Calculated properties

With r²SCAN+rVV10, we obtain for the ligand transfer F* + SOCl2 → Cl* + SOFCl, which hands Cl to a top Zr atom (originally bonded to 5 F and 3 O) on fluorine-terminated m-ZrO2(-111) with a F surface density of 18.0 nm⁻² (1.33 nm² cell) (remark: the saddle covers only part of the step; the saddle may be that of another motion; the starting site has a lower form; the surface is metastable, as it has a lower form) a Bader charge of the reacting Zr atom at the transition state of 2.79 e, a Bader charge of the reacting F atom at the transition state of -0.69 e, a Bader charge of the reacting S atom at the transition state of 2.00 e and a Bader charge of the reacting Cl atom at the transition state of -0.60 e.